Calculated properties

optB88-vdW//r2SCAN+rVV10 run on bare W(110), reaction [C8H20NSi]* + HfCp(NMe2)3 → NMe2* + [C8H20NSi]Hf(C5H5)(NMe2)2* (HfCp(NMe2)3 = (cyclopentadienyl)tris(dimethylamido)hafnium) at a full inhibitor layer of butyl(dimethylamino)dimethylsilane (bound by SiMe2(nBu)(NMe2) → SiC8H20N* + ½ H2; 2.0 per nm²), less one molecule per cell,, 1.48 nm² cell (remark: not checked against measurements) finished: ETS relative to the separated reactants = 1.17 eV, reaction barrier from the adsorbed state = 2.34 eV, reaction energy before product desorption, relative to the separated reactants = -0.50 eV
rev-vdW-DF2//r2SCAN+rVV10 run on bare Ru(0001) slab, reaction HfCp(NMe2)3 → Hf(C5H5)(NMe2)2* + NMe2* (HfCp(NMe2)3 = (cyclopentadienyl)tris(dimethylamido)hafnium) at a full inhibitor layer of N,N-dimethylaniline (bound by PhNMe2 → C8H10N* + ½ H2; 1.9 per nm²), 1.57 nm² supercell (remark: not checked against measurements; from a constrained structure, not a true saddle; the inhibitors move aside, over an unknown barrier) finished: ETS relative to the separated reactants = 2.41 eV, reaction barrier from the adsorbed state = 3.08 eV, ΔE‡ shift of the TS level by the inhibitor (inhibited − uninhibited, best site on each) = 4.18 eV
r2SCAN+rVV10 run on a-SiO2 (4.1 OH/nm²), reaction O-H* + Hf(MeCp)2Me(OMe) → O-Hf(MeCp)2Me* + MeOH (Hf(MeCp)2Me(OMe) = methoxo(methyl)bis(methylcyclopentadienyl)hafnium) at a full inhibitor layer of acetic acid (bound by AcOH + OH* → C2H3O2* + H2O; 3.4 per nm²), less one molecule per cell,, 1.45 nm² supercell (remark: not checked against measurements; one patch of a glass that a learned potential made; the slab has a lower form) finished: ETS relative to the separated reactants = -0.12 eV, reaction barrier from the adsorbed state = 0.95 eV, ΔE‡ shift of the TS level by the inhibitor (inhibited − uninhibited, best site on each) = 0.69 eV, reaction energy before product desorption, relative to the separated reactants = -0.37 eV, overall reaction energy, separated reactants to separated products = -0.46 eV
r2SCAN on r2SCAN+rVV10 geometries run on vitreous Al3O3N, reaction Al-N + H2O → Al-OH + H-N of one molecule with one Al-N bond, minimum encountered when sampling such bonds (remark: barely checked against measurements; a learned potential made the glass; probably about 0.2 eV too low, to judge by coupled cluster on molecules; the search is unsure in glasses with a metal; the molecule may have easier ways to react) finished: ETS (vs. free gas + empty glass) = 0.54 eV